Computed values

rev-vdW-DF2 run on MoH adsorbed on the Mo(110) surface finished: net Bader charge of the adsorbate = -0.35 e, ΔΦ (after minus before adsorption) at one adsorbate per 1.12 nm² = -0.38 eV, maximum harmonic vibrational wavenumber of the adsorbate = 1178 cm⁻¹
rev-vdW-DF2 run on CH2N adsorbed on the Ru(10-15) surface finished: net Bader charge of the adsorbate = -0.84 e, ΔΦ (after minus before adsorption) at one adsorbate per 1.35 nm² = -0.16 eV, maximum harmonic vibrational wavenumber of the adsorbate = 2921 cm⁻¹